Calculated properties

HSE run on c-Si, complex of substitutional boron and a manganese interstitial (B_Si–Mnᵢ), net spin 5 μB at charge +1 and 4 μB at charge 0 (remark: from an extrapolated curve; such barriers missed their lab check, and real ones can be far lower) finished: classical capture barrier from the configuration-coordinate curves (electron capture at charge +1) = 0.37 eV
GGA-PBEsol run on polar o-Hf₀.₅Zr₀.₅O₂ with 3.12% of the cations replaced by Sr and 1.56% of the O sites left vacant as compensation, clamped to the polar phase's (001) plane at +1% biaxial strain, in its own lowest orientation, one quasi-random Zr16Hf15SrO63 cell (remark: not checked against measurements) finished: energy relative to the polar Pca21 film = -5.2 meV per formula unit
r²SCAN run on Pt2Si (I4/mmm), in shear on (011) along [100], other stresses relaxed (remark: this method missed its lab check) finished: ratio of the ideal strength to the shear modulus = 0.081
r²SCAN run on MoSi₂ (#139), cleavage along a (001) plane doped with Zr at Mo sites, C11b structure, 2.44 Zr per nm² or 1 per 4 primitive cells of the plane, neutral cell, cut between atomic planes 1.33 Å apart, with Si outermost on both sides finished: traction (at a rigid opening of 2.2 Å) = 4.85 GPa
DFT-LDA run on planar-constrained hexagonal h-GaN with 25% of the cations replaced by Zn and 25% by Sn, stress-free, one quasi-random Ga24Zn12Sn12N48 cell (remark: not checked against measurements) finished: energy relative to the wurtzite phase = 349.0 meV per formula unit
G0W0@ωB97X-D3(BJ)//ωB97X-D3(BJ) run on gaseous AlMeBr2, name: dibromo(methyl)aluminium (remark: not checked against measurements) finished: binding energy of occupied level 2 (counted from the highest, with levels of like energy grouped) = 10.9 eV, binding energy of occupied level 3 (counted from the highest, with levels of like energy grouped) = 11.1 eV, binding energy of occupied level 4 (counted from the highest, with levels of like energy grouped) = 11.6 eV, binding energy of occupied level 5 (counted from the highest, with levels of like energy grouped) = 12.1 eV, binding energy of occupied level 6 (counted from the highest, with levels of like energy grouped) = 12.4 eV, binding energy of occupied level 7 (counted from the highest, with levels of like energy grouped) = 14.6 eV
r2SCAN+rVV10 run on (0001) surface of fluorinated α-Al₂O₃, 10.2 F atoms/nm², ligand transfer F* + BCl3 → Cl* + BFCl2, which hands Cl to a top Al atom (originally bonded to 2 O and 2 F), 1.37 nm² cell (remark: the starting site has a lower form) finished: zero-point correction to the activation barrier (from the adsorbed state) = -0.01 eV, zero-point correction to the transition-state energy (relative to the separated reactants) = 0.01 eV, zero-point correction to the adsorption energy before reaction = 0.02 eV, zero-point correction to the reaction energy (from the separated reactants to the separated products) = 0.01 eV
GGA-PBEsol run on Pca2_1 Hf₀.₅Zr₀.₅O₂:Sr with 3.12% Sr on the cation sublattice and 1.56% compensating plus 3.12% uncompensated V_O on the O sublattice, stress-free, one quasi-random Zr16Hf15SrO61 cell, single domain, axis 1 the long one and 3 along the polarization as counted from fluorite (remark: not checked against measurements) finished: elastic constant C11 = 345 GPa, elastic constant C22 = 360 GPa, elastic constant C33 = 348 GPa, elastic constant C23 = 123 GPa, elastic constant C13 = 114 GPa, elastic constant C12 = 141 GPa
B3LYP-D4/C-PCM run on the aqueous oxidation of the Si-H bond of SiH(OH)2-H by peracetic acid, 3 further explicit waters, etchant at 1 mol/L, multistep oxidation (remark: this method missed its lab check) finished: Gibbs energy rise at 25 °C (between the two points that set ωB97M-V's barrier) = 77.4 kJ/mol
optB88-vdW//rev-vdW-DF2 run on the reaction 2 WOCl4(g) + 3/2 Si2H6(g) → W(s) + WO2Cl2(g) + 3 SiCl2(g) + 9/2 H2(g) (remark: this method missed its lab check, putting depositions too far uphill) finished: electronic reaction energy = 1.33 eV, reaction free energy with each gas at 1 bar (200 °C) = -2.16 eV, reaction free energy with each gas at 1 bar (300 °C) = -2.82 eV, reaction free energy with each gas at 1 bar (400 °C) = -3.47 eV
r2SCAN+rVV10 run on As₂Se₃ glass, one CO2 molecule, at one cell's lowest site, centred 2.81 Å from the nearest atom of the undisturbed glass, closest contact O to As 3.11 Å (remark: not checked against measurements; a learned potential made the glass) finished: solution energy (from the free gas, negative if bound) = -0.29 eV, zero-point correction to the solution energy = 0.02 eV
HSE run on 4H-SiC/SiO₂ heterostructure formed on the polar faces, C atom (bonded to 3 C at 1.49 to 1.51 Å; 0.5 Å from the defect's centre; 5.7 Å into the 4H-SiC from the interface at the Si face (0001) of 4H-SiC) at a Si vacancy (charge +2; 5.8 Å into the 4H-SiC from the interface at the Si face (0001) of 4H-SiC) in a stack (remark: one small model of the interface; atoms move off their sites) finished: intrinsic-atomic-orbital (IAO) charge of C (ground state) = 0.18 e